{"compound": "perovskite SrTiO3 with 1 In for Ti and 1 Nb for Ti in 4 formula units", "system": "lowest arrangement found, stress-free, space group P1, pseudocubic axes a ≤ b ≤ c", "method": "r2SCAN+rVV10", "remark": "not checked against measurements; functionals disagree on how polar it is; omits the quantum motion that keeps real SrTiO3 non-polar; includes local shifts around the defects", "average polar displacement of Ti along a [Å]": 0.076, "site-averaged Ti polar displacement δ_b [Å]": 0.077, "mean polar off-centring of titanium along the c axis [Å]": 0.023}
{"compound": "Gd-doped anatase TiO2 with 2 Gd substituting for Ti and 1 oxygen vacancy per 16 formula units", "system": "most favorable arrangement found, P1 symmetry, no external stress, a ≤ b in the ideal anatase frame", "method": "r2SCAN+rVV10", "remark": "not checked against measurements; the anatase cell is probably only metastable; includes local shifts around the defects", "average polar displacement of Ti along a [Å]": 0.010, "site-averaged Ti polar displacement δ_b [Å]": 0.009, "mean polar off-centring of titanium along the c axis [Å]": 0.038}
{"compound": "rutile TiO2 with 1 Mg for Ti and 1 O vacancy in 8 formula units", "system": "lowest arrangement found, (101) film clamped to the lattice of IrO2, space group P1, the ideal rutile cell's axes", "method": "PBEsol", "remark": "not checked against measurements; for one orientation of the dopants; undoped rutile TiO2 comes out much too soft; includes local shifts around the defects", "average polar displacement of Ti along a [Å]": 0.005, "site-averaged Ti polar displacement δ_b [Å]": 0.004, "mean polar off-centring of titanium along the c axis [Å]": 0.095}
{"compound": "rutile TiO2 with 1 Ti replaced by Ga and 1 by Ta in a supercell of 8 formula units", "system": "energetically most favorable arrangement found, stress-free monoclinic cell (Cm), referred to ideal rutile axes with a ≤ b", "method": "PBEsol", "remark": "not checked against measurements; undoped rutile TiO2 comes out much too soft; includes local shifts around the defects", "average polar displacement of Ti along a [Å]": 0.023, "site-averaged Ti polar displacement δ_b [Å]": 0.023, "mean polar off-centring of titanium along the c axis [Å]": 0.032}